Computed values

- BaCd2P2 (P-3m1), +1.6% biaxial strain in the (0001) plane, other dimensions held: DFT-LDA harmonic mean of the directional hole effective masses 0.142 m0, strain energy per atom 5.556 meV/atom, average of the two in-plane principal stresses (tension taken as positive) 2.354 GPa
- Ca1 O6 Sn1 Sr1 Ti1 (I-4, tetragonal), under biaxial strain of -0.5% in the (100) plane: DFT-LDA (remark: doubtful) harmonic mean of the directional hole effective masses 2.101 m0
- ordered WS1.75Se0.25 (P3m1, trigonal), +1% (0001) biaxial strain, out-of-plane dimension fixed: PBE+D3(BJ) harmonic mean of the directional hole effective masses 0.769 m0, strain energy per atom 3.089 meV/atom, average of the two in-plane principal stresses (tension taken as positive) 2.879 GPa
- AlB5N6 (Amm2), at 1.5 GPa: DFT-LDA (remark: doubtful) harmonic mean of the directional hole effective masses 1.130 m0
- emplectite (CuBiS2), uniaxial [100] strain of +3%: GLLB-SC harmonic mean of the directional hole effective masses 1.663 m0
- H-LaBO3 (P21/m), -2% uniaxial strain along [001]: mBJ harmonic mean of the directional hole effective masses 1.686 m0
- PbZnGeSe4 (I-4), on the lattice of PbZnSiSe4: rev-vdW-DF2 harmonic mean of the directional hole effective masses 0.840 m0
- F7 Rb3 Ti1 (P4/mbm, tetragonal): PBE+U (remark: doubtful) harmonic mean of the directional hole effective masses 5.128 m0
- ordered WS0.25Se1.75 (P3m1, trigonal): DFT (PBE) harmonic mean of the directional hole effective masses 0.966 m0
- Hf1 K1 La1 O6 Ti1 (Pmm2, orthorhombic), under biaxial strain of -1.2% in the (100) plane: DFT (PBEsol) (remark: doubtful) harmonic mean of the directional hole effective masses 2.125 m0, strain energy per atom 4.204 meV/atom
- ordered AlP0.75As0.25 (R3m, rhombohedral), +2.25% [1-100]/[0001] shear strain: BLYP harmonic mean of the directional hole effective masses 0.339 m0, strain energy per atom 1.512 meV/atom, τ 0.955 GPa
- Al1 N6 Sc5 (P31m, trigonal): DFT (PBEsol) harmonic mean of the directional hole effective masses 0.361 m0, modulus of rigidity (Hill average) 70.04 GPa, VRH-averaged elastic modulus E 184.9 GPa, C11 240.3 GPa, C12 178.2 GPa
- Cu2 Ga1 In1 O4 (Pmma, orthorhombic), uniaxial [001] strain of +3%: DFT (PBE) (remark: doubtful: the gap is so narrow that the bands may be inverted) harmonic mean of the directional hole effective masses 1.462 m0
- Al4As3Sb (Pmm2): DFT (PBEsol) (remark: doubtful) harmonic mean of the directional hole effective masses 0.362 m0
- O9 Sr3 Ti2 Zr1 (Cmmm, orthorhombic): DFT-LDA harmonic mean of the directional hole effective masses 1.274 m0
- O3-NaCoO2 (R-3m, rhombohedral): DFT (PBEsol) (remark: doubtful) harmonic mean of the directional hole effective masses 4.250 m0